PBEsol+D3 predicts that C₁₂H₁₈Cd₂Cl₄N₆Te₂ in P-1 (remark: doubtful) has an effective mass of electrons of 4.80 m_0.

HISS gives SrAg2Te2 in C2/c an effective mass of electrons of 0.22 m_0.

PBEsol gives zinc aluminate spinel an effective mass of electrons of 0.35 m_0.

mTASK predicts that Cd₆S₂SeTe₃ in P3m1 has an effective mass of electrons of 0.18 m_0.

HSE06 gives anticotunnite lithia (at 12 GPa) an effective mass of electrons of 0.88 m_0.

PBEsol gives BePb₃S₂Se₂ in R3m an effective mass of electrons of 0.58 m_0.

PBEsol predicts that Ag₂ZnSiSe₂Te₂ in C2 (-1% uniaxial strain along [100]) (remark: doubtful: the gap is so narrow that the bands may be inverted) has an effective mass of electrons of 0.06 m_0.

PBEsol predicts that SnCl2F in I4/mmm has an effective mass of electrons of 0.28 m_0.